Calculations on the reaction AlH(CH3)Cl* → Al(CH3)Cl* + H* on Al-terminated RuAl(100) with r²SCAN+rVV10//rev-vdW-DF2 (remark: this method puts whole depositions too far uphill) yield a reaction energy at infinite separation of the adsorbed species of 1.03 eV.
With r²SCAN+rVV10, we obtain for the reaction Ru(EtCp)2 → C14H17Ru* + H* (by C-H scission; Ru(EtCp)2 = bis(ethylcyclopentadienyl)ruthenium) at a full inhibitor layer of ethanethiol (bound by EtSH → C2H5S* + ½ H2; 6.3 per nm²) on bare Ru(0001) (1.57 nm² cell) (remark: not checked against measurements) a ΔEr for forming the adsorbed products from the non-interacting reactants of 1.76 eV.
With optB88-vdW//rev-vdW-DF2, we obtain for the surface reaction CH3CH2C(C)O_ads → CH3CHC(C)O_ads + H_ads on single-crystal Mo(321) (remark: not checked against measurements) a reaction energy at infinite separation of the adsorbed species of -0.20 eV.
Calculations on the etch step (*CH2)(*O)2SiF + CH3F(g) → (*O)2SiF2 + *CH2(CH3) (CH3F breaking the Si-C back bond; CH2 in place of one of the site's O neighbours) on α-cristobalite SiO2(101) with 4.9 single silanols per nm² (1.63 nm² cell) with RPBE//r²SCAN+rVV10 (remark: not checked against measurements; the product probably lies well above its usual form) yield an energy change from the separated reactants to the product of 0.01 eV.
Calculations on the elementary step Mo(NH)Cl3* → MoCl3* + NH* on the Mo/N termination of β-Mo2N(001) with rev-vdW-DF2 (remark: this method puts whole depositions too far uphill; the program warned about an electronic state) yield a reaction energy at infinite separation of the adsorbed species of 0.39 eV.
Calculations on the reaction Ti(CH3CH(CH3)O)2* → Ti(CH3CH(CH3)O)* + CH3CH(CH3)O* on Si-terminated C54-TiSi2(111) with r²SCAN+rVV10//rev-vdW-DF2 (remark: this method puts whole depositions too far uphill) yield a reaction energy at infinite separation of the adsorbed species of 0.04 eV.
With optB88-vdW//r²SCAN+rVV10, we obtain for the reaction Si-H* + B2H6 → Si-B2H5* + H2 on Si(100)-2×1:H, with a single H on every dimer atom (cell footprint 1.18 nm²) (remark: not checked against measurements; other bonds change too; the gaseous product is hardly bound there) a ΔEr for forming the adsorbed products from the non-interacting reactants of 1.05 eV.
Calculations on the ligand transfer Cl* + CH3COOH → CH3COO* + HCl, which hands CH3COO to a top Hf atom (originally bonded to 4 O and 3 Cl) on Cl-terminated (-111) surface of monoclinic HfO2 with 9.2 Cl atoms per nm² (simulation cell with a 1.31 nm² cross-section parallel to the surface) with HSE06-D3(BJ)//r²SCAN+rVV10 (remark: not checked against measurements; a far lower form of the product probably exists; includes the strain of a crowded layer) yield a final-state energy before desorption, relative to the separated reactants of -0.17 eV.
Calculations on AlHF(a) → AlH(a) + F(a) on the Al-terminated (110) face of Al3Ti with RPBE//rev-vdW-DF2 (remark: this method puts whole depositions too far uphill) yield a reaction energy at infinite separation of the adsorbed species of 0.42 eV.
Calculations on the reaction Si-N + H2O → Si-OH + H-N of one molecule with one Si-N bond in amorphous-phase Si4O5N2 (at one 1.84 Å bond picked for a low transition state and for a low product, with the attacked Si bonded to 3 O and 1 N, and the leaving N to 3 Si at angles of 110° and 142° to the bond) with r²SCAN+rVV10 (remark: this method missed its lab check on reaction energies; a learned potential made the glass) yield an energy of the product minus that of the free molecule plus the empty glass of -2.56 eV.
With r²SCAN+rVV10, we obtain for the reaction Ru(EtCp)2 → C14H17Ru* + H* (by C-H scission; Ru(EtCp)2 = bis(ethylcyclopentadienyl)ruthenium) at a full inhibitor layer of pivalic acid (bound by tBuCOOH → C5H9O2* + ½ H2; 3.4 per nm²) on bare Cu(111) (1.48 nm² cell) (remark: not checked against measurements; the inhibitors move aside, over an unknown barrier) a ΔEr for forming the adsorbed products from the non-interacting reactants of 1.15 eV.
With RPBE//rev-vdW-DF2, we obtain for cyclo[CCHCH(O)CHCHCH]* + O* → cyclo[CCCH(O)CHCHCH]* + OH* on Rh(211) (remark: not checked against measurements) a reaction energy at infinite separation of the adsorbed species of -0.38 eV.
Calculations on Ir(CO)4* dissociation into Ir(CO)3* and CO* on Ir(111) with r²SCAN+rVV10//rev-vdW-DF2 (remark: this method puts whole depositions too far uphill; a ligand is bound by another atom than usual) yield a reaction energy at infinite separation of the adsorbed species of -0.66 eV.
Calculations on CH3C(CH)OH(a) → CH3C(CH)O(a) + H(a) on the Si-terminated (111) face of NiSi2 with RPBE//rev-vdW-DF2 (remark: not checked against measurements) yield a reaction energy at infinite separation of the adsorbed species of -0.51 eV.
With r²SCAN+rVV10, we obtain for the reaction O-H* + Mo(NMe2)4 → O-Mo(NMe2)3* + HNMe2 (Mo(NMe2)4 = tetrakis(dimethylamido)molybdenum) on hydroxylated (-111) surface of monoclinic ZrO2, with 4.5 bridging OH groups per nm² (cell footprint 1.33 nm²) (remark: not checked against measurements; its electronic state is in doubt; the gaseous product is hardly bound there) a ΔEr for forming the adsorbed products from the non-interacting reactants of -1.10 eV.
Calculations on the reaction AlCpCl2* → AlCpCl* + Cl* on Al/Ni-terminated NiAl(110) with rev-vdW-DF2 (remark: this method puts whole depositions too far uphill) yield a reaction energy at infinite separation of the adsorbed species of 0.25 eV.
Calculations on HI_ads + O_ads -> OH_ads + I_ads on Al3Ta(110) (Al-terminated) with r²SCAN+rVV10//rev-vdW-DF2 (remark: not checked against measurements) yield a reaction energy at infinite separation of the adsorbed species of -1.46 eV.
With RPBE//rev-vdW-DF2, we obtain for the reaction OH* → H* + O* on N-terminated ε-TaN(10-11) (remark: not checked against measurements) a reaction energy at infinite separation of the adsorbed species of -1.08 eV.
Calculations on CHNH2(a) → NH2(a) + CH(a), CoSi2(110), Co/Si termination with RPBE//rev-vdW-DF2 (remark: not checked against measurements) yield a reaction energy at infinite separation of the adsorbed species of -0.75 eV.
Calculations on loss of a C atom from CH2C* to the Co/Si-terminated CoSi(100) surface, leaving CH2* + C* with rev-vdW-DF2 (remark: not checked against measurements; the surface itself rearranges) yield a reaction energy at infinite separation of the adsorbed species of 1.01 eV.
Calculations on the elementary step RhF6* + AlH2* → RhF5* + AlH2F* on Al/Rh-terminated RhAl(110) with r²SCAN+rVV10//rev-vdW-DF2 (remark: this method puts whole depositions too far uphill) yield a reaction energy at infinite separation of the adsorbed species of -4.84 eV.
Calculations on the reaction MoCp2H2 → MoH(C5H5)2* + H* (MoCp2H2 = bis(cyclopentadienyl)dihydridomolybdenum) at a full inhibitor layer of butanethiol (bound by BuSH → C4H9* + S* + ½ H2; 2.7 per nm²), less one molecule per cell, on bare W(110) (1.48 nm² cell) with rev-vdW-DF2//r²SCAN+rVV10 (remark: not checked against measurements; the inhibitors move aside, over an unknown barrier) yield a ΔEr for forming the adsorbed products from the non-interacting reactants of -2.85 eV.
With rev-vdW-DF2//r²SCAN+rVV10, we obtain for the reaction Ge-H* + GeCl4 → Ge-GeCl3* + HCl on Ge(100)-2×1:H, with a single H on every dimer atom (cell footprint 1.28 nm²) (remark: not checked against measurements) a reaction energy from the separated reactants to the separated products of -0.55 eV.
Calculations on loss of a C atom from COH* to the Al/Ir-terminated IrAl(110) surface, leaving OH* + C* with RPBE//rev-vdW-DF2 (remark: not checked against measurements) yield a reaction energy at infinite separation of the adsorbed species of 0.87 eV.